Calculated properties

When a film of NbSe₂(0001) on Bi₂O₃(010) is calculated with r²SCAN+rVV10 with HSE06 band edges (remark: this method failed a lab check: a barrier's change between two metals on one substrate), the n-type barrier height is 2.45 eV and the p-type barrier height is 0.612 eV.

When Im-3m Mo(110) on Im-3m W(110) is calculated with r²SCAN+rVV10, the work of separation is 7.22 J m⁻², the minimum atom–atom distance between film and substrate is 2.72 Å and the contact potential difference (CPD) is -0.316 eV.

We ran r²SCAN+rVV10 on β-K2SO4-type cesium selenate and found that its shear elastic modulus is 14 GPa and its E-modulus is 36 GPa.

When P63mc CdBr2(0001) [4H polytype] on P42/mbc PdSe(100) is calculated with r²SCAN+rVV10 with HSE06 band edges, the valence band offset (film relative to the substrate) is -1.96 eV and the conduction band offset (film relative to the substrate) is 1.02 eV.

We ran r²SCAN+rVV10 with HSE06 band edges on a film of TiSi(001) on Cu₂CdSiS₄(010) (remark: this method failed a lab check: a barrier's change between two metals on one substrate) and found that its n-type barrier height is 1.01 eV and its p-type barrier height is 1.35 eV.

When Si0.8125Ge0.1875/Si0.125Ge0.875 on Ge(001) is calculated with HSE06+SOC, the conduction band offset (second layer relative to the first layer) is 0.646 eV, the valence band offset (first layer relative to the second layer) is -0.348 eV, the calculated energy gap of the first layer is 0.513 eV and the calculated energy gap of the second layer is 0.811 eV.

We ran r²SCAN+rVV10 on the tetragonal BaTiO₃(110)/CaO(100) interface and found that its work of separation is 0.710 J m⁻², its minimum atom–atom distance between film and substrate is 2.27 Å and its dipole-induced potential shift at the interface is 0.563 eV.

When the Pt(100)/CaPtO₃(011) interface is calculated with r²SCAN+rVV10 (remark: this method failed a lab check: work of separation), the work of separation is 2.45 J m⁻².

When the MgO(100)/CsN₃(112) interface is calculated with r²SCAN+rVV10, the work of separation is 0.436 J m⁻², the minimum atom–atom distance between film and substrate is 2.29 Å and the dipole-induced potential shift at the interface is 1.27 eV.

We ran r²SCAN+rVV10 on the HfB₂(101̄1)/AlAs(110) interface and found that its minimum atom–atom distance between film and substrate is 2.08 Å and its dipole-induced potential shift at the interface is -0.0848 eV.

When GeSe(100)/InS(010) is calculated with r²SCAN+rVV10 with HSE06 band edges, the valence band offset (film relative to the substrate) is -0.585 eV and the conduction band offset (film relative to the substrate) is -1.14 eV.

We ran r²SCAN+rVV10 on the SnO₂(110)/Mg₂Si(110) interface and found that its work of separation is 1.75 J m⁻², its minimum atom–atom distance between film and substrate is 1.79 Å and its dipole-induced potential shift at the interface is 1.48 eV.

We ran a dielectric-dependent hybrid+SOC on the Ag₀.₅K₀.₅NbO₃/La₀.₅Y₀.₅Al₀.₅Sc₀.₅O₃ interface, (001) orientation, at the in-plane lattice constant of SrTiO₃ (remark: this method failed a lab check: barrier for electrons) and found that its conduction band offset (second layer relative to the first layer) is 3.41 eV.

When the Ta(110)/cubic La(111) interface, coincidence cell 2 is calculated with r²SCAN+rVV10, the work of separation is 2.74 J m⁻², the minimum atom–atom distance between film and substrate is 2.95 Å and the contact potential difference (CPD) is 1.61 eV.

When the a-Ta₀.₆Zr₀.₄O₂.₃/4H-SiC interface is calculated with r²SCAN with hybrid band edges (remark: a learned potential made the glass; this method failed a lab check: barrier for electrons), the conduction band offset (CBO, the insulator minus the semiconductor) is 0.312 eV.

We ran r²SCAN+rVV10 with HSE06 band edges on Pm-3m SrTiO3(100) on I4/mmm Sr2ZnN2(001) and found that its valence band offset (film relative to the substrate) is -1.09 eV and its conduction band offset (film relative to the substrate) is 0.623 eV.

We ran r²SCAN+rVV10 on the ZnSe(100)/SrMoO₄(001) interface and found that its work of separation is 0.759 J m⁻², its minimum atom–atom distance between film and substrate is 2.18 Å and its dipole-induced potential shift at the interface is 1.07 eV.

When HfMn/a-HfO₂ is calculated with DFT (r2SCAN) (remark: a learned potential made the glass), the vacuum work function of the separated metal slab is 3.48 eV and the ideal work of separation with unrelaxed surfaces is 3.63 J m⁻².

When Pm-3m HoRh(111) on C2/m Sc2Si2O7(010) is calculated with r²SCAN+rVV10, the minimum atom–atom distance between film and substrate is 2.21 Å and the dipole-induced potential shift at the interface is 0.945 eV.

When MnBr₂ (2L) is calculated with r²SCAN+rVV10, the work of separation is 0.195 J m⁻², the ks is 9.68 GPa/nm and the gap between the layers' outermost nuclei is 3.24 Å.

We ran r²SCAN+rVV10 on the BeO(101̄0)/Bi₂O₂Te(103) interface and found that its work of separation is 1.15 J m⁻², its minimum atom–atom distance between film and substrate is 1.65 Å and its dipole-induced potential shift at the interface is 0.507 eV.

We ran r²SCAN+rVV10 with HSE06 band edges on a film of MgAu(110) on Ge(110) (remark: this method failed a lab check: a barrier's change between two metals on one substrate) and found that its n-type barrier height is 0.636 eV and its p-type barrier height is 0.0348 eV.

We ran r²SCAN+rVV10 on the Pd(111)/InGaO₃(0001) interface and found that its minimum atom–atom distance between film and substrate is 2.08 Å and its dipole-induced potential shift at the interface is 0.294 eV.

When the NiSb(101̄0)/Nb₃Sn(110) interface is calculated with r²SCAN+rVV10, the work of separation is 3.06 J m⁻², the minimum atom–atom distance between film and substrate is 2.57 Å and the contact potential difference (CPD) is 1.05 eV.

When Fm-3m Ag(100) on I-42m Cu2ZnGeSe4(001) is calculated with r²SCAN+rVV10, the minimum atom–atom distance between film and substrate is 2.66 Å and the dipole-induced potential shift at the interface is -0.0759 eV.

When Pnma Fe3C(110) on Fddd TiSi2(001) is calculated with r²SCAN+rVV10, the work of separation is 4.33 J m⁻², the minimum atom–atom distance between film and substrate is 2.01 Å and the contact potential difference (CPD) is 0.971 eV.

When cubic CdSe(110)/KErTe₂(101̄4) is calculated with r²SCAN+rVV10 with HSE06 band edges (remark: 4f levels left out), the valence band offset (film relative to the substrate) is -0.829 eV and the conduction band offset (film relative to the substrate) is -1.08 eV.

When MgNbRu₂ (space group P4/mmm) is calculated with DFT (r2SCAN), the average volume per atom is 15 A^3/atom.

When Fm-3m Pd(100) on Pm-3m BaZrO3(100) is calculated with r²SCAN+rVV10, the minimum atom–atom distance between film and substrate is 2.17 Å and the dipole-induced potential shift at the interface is 1.16 eV.

When Fm-3m Al(100) on P4/nmm LiOH(001) is calculated with r²SCAN+rVV10 with HSE06 band edges (remark: this method failed a lab check: a barrier's change between two metals on one substrate), the n-type barrier height is 3.88 eV and the p-type barrier height is 2.31 eV.

When Pm-3n Mo3Ge(100) on Fm-3m Ni(100) is calculated with r²SCAN+rVV10, the work of separation is 4.77 J m⁻², the minimum atom–atom distance between film and substrate is 2.34 Å and the contact potential difference (CPD) is -0.375 eV.

We ran DFT (r2SCAN) on Ta/a-ZrO₂ (remark: a learned potential made the glass) and found that its vacuum work function of the separated metal slab is 4.01 eV and its ideal work of separation with unrelaxed surfaces is 4.04 J m⁻².